Simulation summary

At the DFT (PBEsol) level, Sc4PSeS2 (space group #65) shows an electronic density of states near the Fermi level (within about 0.4 eV) of 0.440 states/eV per atom and a relative energy vs. P2/m ordering of -7.461 meV atom⁻¹. At the DFT (PBEsol) level, PdPtBi2O8 (space group #10) (-1% isotropic strain within the (100) plane) (remark: doubtful: the cells may differ in a second way, such as a distortion that only some of them made, so their differences needn't come from the stated change) shows an electronic density of states near the Fermi level (within about 0.4 eV) of 0.386 states/eV per atom, an E(ε) − E(0) of 0.770 meV atom⁻¹ and a mean in-plane stress σ∥ (positive = tensile) of -0.792 GPa. According to DFT (PBEsol), Ga5AlN2Sb4 (space group #156) (fixed Ga5AlN2As4 cell) has an electronic density of states near the Fermi level (within about 0.4 eV) of 0.208 states/eV per atom. According to optB88-vdW, Cu2WO5 (space group #12) has an electronic density of states near the Fermi level (within about 0.4 eV) of 0.447 states/eV per atom and a maximum local spin moment of 0.000 Bohr magnetons. According to HSE06 hybrid DFT, Ta2WSi2C5 (space group #156) has an electronic density of states near the Fermi level (within about 0.4 eV) of 0.272 states/eV per atom. At the DFT (PBEsol) level, TaWSi4 (space group #129) shows an electronic density of states near the Fermi level (within about 0.4 eV) of 0.212 states/eV per atom. At the DFT (PBEsol) level, Sr4TiCoO8 (space group #65) shows an electronic density of states near the Fermi level (within about 0.4 eV) of 0.320 states/eV per atom, a spin polarization near EF of -71.69 % and a maximum local spin moment of 0.693 Bohr magnetons. According to DFT (PBEsol), HfZrV6Ge4 (space group #38) (+1.2% isotropic strain within the (001) plane) (remark: doubtful: the average over energy may be far from the value at the Fermi level itself, and can even change the other way) has an electronic density of states near the Fermi level (within about 0.4 eV) of 0.601 states/eV per atom. According to r2SCAN meta-GGA, VTaS4 (space group #13) has an electronic density of states near the Fermi level (within about 0.4 eV) of 0.622 states/eV per atom. According to v2-sregTM, Ba2SrRu3O9 (space group #166) has an electronic density of states near the Fermi level (within about 0.4 eV) of 0.603 states/eV per atom. According to r2SCAN meta-GGA, PuTl3 (space group Pm-3m) (+4.5% biaxial strain in the (111) plane) has an electronic density of states near the Fermi level (within about 0.4 eV) of 1.261 states/eV per atom and a maximum local spin moment of 5.564 Bohr magnetons. According to GAM, Sc3IrRhGa (space group I4/mmm) has an electronic density of states near the Fermi level (within about 0.4 eV) of 0.492 states/eV per atom. According to SCAN, V9Nb2 (space group C2/m) (at 12 GPa) has an electronic density of states near the Fermi level (within about 0.4 eV) of 1.458 states/eV per atom. At the HISS level, Mn2FePtNi8 (space group #8) (+1.6% isotropic strain within the (100) plane) shows an electronic density of states near the Fermi level (within about 0.4 eV) of 0.205 states/eV per atom, a spin polarization near EF of -8.32 % and a maximum local spin moment of 4.061 Bohr magnetons. According to PBEsol+SOC, Ru2Co8In5Ga (space group I4/mmm) has an electronic density of states near the Fermi level (within about 0.4 eV) of 0.983 states/eV per atom, a maximum local spin moment of 1.469 Bohr magnetons and a maximum magnitude of the site-projected orbital moment of 0.080 Bohr magnetons. At the r2SCAN meta-GGA level, CoGe2 (space group Cmce) (-2% uniaxial strain along [100]) shows an electronic density of states near the Fermi level (within about 0.4 eV) of 0.393 states/eV per atom, an E(ε) − E(0) of 3.808 meV atom⁻¹ and a longitudinal stress in uniaxial tension (+) or compression (−) of -4.180 GPa. At the OFR2 level, ZrGe5As8 (space group #82) shows an electronic density of states near the Fermi level (within about 0.4 eV) of 0.333 states/eV per atom. At the DFT (PBEsol) level, MnAg6Pt2 (space group #71) (spin polarization neglected) shows an electronic density of states near the Fermi level (within about 0.4 eV) of 1.198 states/eV per atom and an energy referenced to the solution from a ferromagnetic initial guess of 2188 meV per Mn atom. At the mBEEF level, TaTiNb16 (space group #12) shows an electronic density of states near the Fermi level (within about 0.4 eV) of 1.431 states/eV per atom. At the PBEsol+SOC level, Fe2InSi (space group #123) (magnetic moments reversed on every other (100) plane) shows an electronic density of states near the Fermi level (within about 0.4 eV) of 1.087 states/eV per atom, a maximum local spin moment of 0.574 Bohr magnetons, a maximum magnitude of the site-projected orbital moment of 0.028 Bohr magnetons and an E − EFM (reference started ferromagnetic) of 9.97 meV per Fe atom. According to DFT (PBEsol), Ru2NiCuAl2 (space group #99) (under uniaxial strain of +1% in the [100] direction) has an electronic density of states near the Fermi level (within about 0.4 eV) of 0.854 states/eV per atom, an E(ε) − E(0) of 0.515 meV atom⁻¹ and a longitudinal stress in uniaxial tension (+) or compression (−) of 1.355 GPa. According to r2SCAN meta-GGA, BaFe4InO7 (space group #216) (remark: not the ground state) has an electronic density of states near the Fermi level (within about 0.4 eV) of 0.520 states/eV per atom, a spin polarization near EF of -99.56 % and a maximum local spin moment of 3.728 Bohr magnetons. According to DFT-LDA, NbTe2 (space group #194) (-1% isotropic strain within the (0001) plane) has an electronic density of states near the Fermi level (within about 0.4 eV) of 0.668 states/eV per atom. At the r2SCAN meta-GGA level, CrPd9Au2 (space group P4/mmm) shows an electronic density of states near the Fermi level (within about 0.4 eV) of 1.160 states/eV per atom, a spin polarization near EF of 19.39 % and a maximum local spin moment of 3.339 Bohr magnetons. According to AM05, Y6Ga3O2 (space group #139) has an electronic density of states near the Fermi level (within about 0.4 eV) of 0.444 states/eV per atom. According to AM05, ZrCr2AlC2 (space group P63/mmc) (on the lattice of TiCr2AlC2) has an electronic density of states near the Fermi level (within about 0.4 eV) of 0.800 states/eV per atom. At the OFR2 level, Zr3TaCr8 (space group #160) shows an electronic density of states near the Fermi level (within about 0.4 eV) of 0.729 states/eV per atom. According to r²SCAN+D3(BJ), NbWZr2S8 (space group #156) (under an applied pressure of 1.5 GPa) has an electronic density of states near the Fermi level (within about 0.4 eV) of 0.316 states/eV per atom. According to optB88-vdW, Zr3NiLiCuAl3 (space group #190) has an electronic density of states near the Fermi level (within about 0.4 eV) of 0.628 states/eV per atom. According to DFT-LDA, Ni3GeSe2 (space group #194) has an electronic density of states near the Fermi level (within about 0.4 eV) of 0.731 states/eV per atom. At the DFT (PBEsol) level, Ti2Nb2WRu3 (space group #123) shows an electronic density of states near the Fermi level (within about 0.4 eV) of 0.852 states/eV per atom and a configurational energy relative to the ordered P4mm structure containing 17% unlike pairs of 67.11 meV atom⁻¹. At the v2-sregTM level, Cd3Ag2Zn2P4 (space group #164) shows an electronic density of states near the Fermi level (within about 0.4 eV) of 0.224 states/eV per atom.